When Mn1 O8 Pb1 Se2 [R32, rhombohedral] is calculated with r2SCAN+U, the spontaneous magnetization is 0.36 T.
When C8 Cs4 N8 S8 U1 [P4/n, tetragonal] is calculated with r2SCAN+rVV10, the spontaneous magnetization is 0.031 T.
When TiMnFeSb [F-43m] is calculated with DFT (r2SCAN), the spontaneous magnetization is 0.82 T and the spin polarisation at the Fermi level is -74 %.
When LaCoCuGe2 [I-4m2] is calculated with DFT (r2SCAN), the spontaneous magnetization is 0.23 T and the spin polarisation at the Fermi level is -1 %.
When TaMnFeAl [F-43m] is calculated with DFT (r2SCAN), the spontaneous magnetization is 1.00 T and the spin polarisation at the Fermi level is 17 %.
When HgUBr3 [R-3] is calculated with r2SCAN+rVV10, the spontaneous magnetization is 0.19 T.
When CsScNpSe5 [Cmcm] is calculated with r2SCAN+rVV10, the spontaneous magnetization is 0.15 T.
We ran DFT (r2SCAN) on Pd6 Pt12 Rh1 [R-3, rhombohedral] and found that its spontaneous magnetization is 0.31 T and its spin polarisation at the Fermi level is -18 %.
We ran r2SCAN+U on Co1 Mn1 O6 Sr2 [I4/mmm, tetragonal] and found that its spontaneous magnetization is 0.72 T and its spin polarisation at the Fermi level is -40 %.
When Mn4ZnC2P [P-6m2] is calculated with DFT (r2SCAN), the spontaneous magnetization is 0.094 T and the spin polarisation at the Fermi level is 35 %.
When Ca2ScUO6 [P21/c] is calculated with r2SCAN+U, the spontaneous magnetization is 0.087 T.
We ran r2SCAN+U on Tl2UI2Br4 [C2/m] and found that its spontaneous magnetization is 0.066 T.